Simulation summary

formula & system & functional & ⟨δ_polar⟩ of the anions from fluorite sites [Å] \\
\hline
Y,Ta-codoped polar orthorhombic HfO2 (Pca2₁) with 6.25% Y and 6.25% Ta on the cation sites & (001) film, +2% biaxial strain, one Hf28Y2Ta2O64 SQS & r2SCAN+rVV10 & 0.260 \\
polar orthorhombic (Pca21) HfO2 with Sn on 6.25% of the cation sites & (111) film, -2% biaxial strain, one Hf30Sn2O64 SQS & r2SCAN+rVV10 & 0.297 \\